{"formula": "SrPd5Si3", "sg": "Cmcm", "xc": "r2SCAN", "CIE L*": 79, "a* value": 1, "CIELAB b* (+ yellow, − blue)": 4, "CIELAB chroma C*": 4}
{"formula": "La₃Pd₄Ag₂", "sg": "C2/m", "xc": "r2SCAN", "absorption cross section per unit volume of a small sphere in water from 400 to 700 nm [μm²/μm³]": 17, "absorption cross section per unit volume of a small sphere in water from 700 to 1350 nm [μm²/μm³]": 6.7}
{"formula": "CsK₂(CO₃)₂", "sg": "C2/m", "xc": "r2SCAN", "magnetization M [μB per atom]": 0.1}
{"formula": "Lu₃BC₃", "sg": "Cmcm", "xc": "r2SCAN", "principal EFG component Vzz at the B site [×10²¹ V/m²]": -3.25, "EFG asymmetry (B)": 0.05, "size of the B NMR quadrupolar coupling CQ [MHz]": 3.19, "frequency of the uppermost B NQR line [MHz]": 1.60}
{"formula": "Fe₂NiAuN", "sg": "P4/mmm", "xc": "r2SCAN", "absorptive part of the interband relative permittivity at 3 eV": 13, "absorptive part of the interband relative permittivity at 5 eV": 10}
{"formula": "LiHfO(PO₄)", "sg": "C2/c", "xc": "r2SCAN", "effective mass of electrons [m0]": 1.60}
{"formula": "LaMgCu", "sg": "Pmma", "xc": "r2SCAN", "density of states at the Fermi energy [per eV per atom]": 0.90}
{"formula": "Cs3Mo2Br9", "sg": "P63/mmc", "xc": "r2SCAN+U+rVV10", "largest on-site spin moment (sphere-integrated) [μ_B]": 2.23, "stabilization energy of the best altermagnetic state over the best competing magnetic state [meV per magnetic atom]": -2.7}